Calculated properties

CoAl (space group C2/m), spins ferromagnetic / r²SCAN (remark: doubtful: it includes the strain energy of another functional's geometry) / enthalpy of formation -0.30 eV per atom [experimental value: CoAl (Pm-3m): formation enthalpy -113 kJ/mol]
AlSc3N4 (space group C2/m, No. 12) / r²SCAN / enthalpy of formation -1.91 eV per atom
MnB4 (space group Pnnm, No. 58), spin-polarized, FM / GGA-PBE / enthalpy of formation -0.28 eV per atom
HfSrSb2S2 (space group P4mm, No. 99) / GGA-PBEsol (remark: doubtful: it includes the strain energy of another functional's geometry) / enthalpy of formation -1.03 eV per atom
VWO5 (space group Pmm2) / GGA-PBE / enthalpy of formation -2.20 eV per atom
GeSb2Te4 (space group R3m, No. 160) / LDA / enthalpy of formation -0.10 eV per atom [experimental value: GeSb2Te4 (phase not stated): formation enthalpy -92 kJ/mol]
osbornite (TiN) / revTPSS / enthalpy of formation -1.82 eV per atom [experimental value: formation enthalpy -80.5 kcal/mol (face-centred cubic)]
LiMgC12 (space group P6/mmm) / GGA-PBE / enthalpy of formation 0.01 eV per atom
Ni2SiAl (space group P4/mmm) / PW91 (remark: doubtful: it includes the strain energy of another functional's geometry) / enthalpy of formation -0.50 eV per atom
Nb2Ge (space group P-3m1, No. 164) / GGA-PBE (remark: doubtful: it includes the strain energy of another functional's geometry) / enthalpy of formation 0.01 eV per atom
Sc2Ge2Te5 (space group P-3m1) / LDA (remark: doubtful: it includes the strain energy of another functional's geometry) / enthalpy of formation -0.64 eV per atom
HCrSe2 (space group Cmcm) / LDA / enthalpy of formation -0.30 eV per atom
Sn2GeP4 (space group P21/m) / PET-OMAD-S (machine-learned potential) / enthalpy of formation 0.25 eV per atom
Eu5Pt2Ga3 (space group Cmcm) / PBE+U / enthalpy of formation -0.61 eV per atom
AlCuIr (space group F-43m, No. 216) / RPBE / enthalpy of formation 0.04 eV per atom
NiCo3Sb6As6 (space group R-3, No. 148) / GGA-PBE / enthalpy of formation -0.20 eV per atom